{"compound": "K₉Pb", "space_group": "P6₃/m", "method": "r2SCAN meta-GGA", "density [g/cm³]": 1.39, "energy above competing phases [meV/atom]": 70, "cohesive energy [eV/atom]": 1.05, "states at Fermi level [per eV per atom]": 0.37}
{"compound": "WRu₂B", "space_group": "C2/m", "method": "r2SCAN meta-GGA", "density [g/cm³]": 13.59, "cohesive energy [eV/atom]": 6.91, "states at Fermi level [per eV per atom]": 0.50}
{"compound": "Fe₃O₂F₅", "space_group": "C2", "method": "r2SCAN+U", "density [g/cm³]": 4.34, "energy above competing phases [meV/atom]": 22}
{"compound": "Mn₂TlSbTe", "space_group": "I4₁md", "method": "r2SCAN meta-GGA", "density [g/cm³]": 6.16, "energy above competing phases [meV/atom]": 6, "cohesive energy [eV/atom]": 3.01}
{"compound": "KNi₂P₂", "space_group": "C2/m", "method": "r2SCAN+rVV10", "density [g/cm³]": 3.92, "cohesive energy [eV/atom]": 4.15, "states at Fermi level [per eV per atom]": 0.278}
{"compound": "Au₃ZnAl₃", "space_group": "R3c", "method": "DFT (PBE)", "density [g/cm³]": 10.09, "energy above competing phases [meV/atom]": 79, "cohesive energy [eV/atom]": 3.22, "states at Fermi level [per eV per atom]": 0.24}
{"compound": "Ti3TaP4", "space_group": "P3m1", "method": "r2SCAN meta-GGA", "density [g/cm³]": 5.97, "cohesive energy [eV/atom]": 5.63, "states at Fermi level [per eV per atom]": 0.348}
{"compound": "Na₂PtH₆", "space_group": "Fm3̄m", "method": "r2SCAN meta-GGA", "density [g/cm³]": 4.28, "energy above competing phases [meV/atom]": -87, "cohesive energy [eV/atom]": 2.86}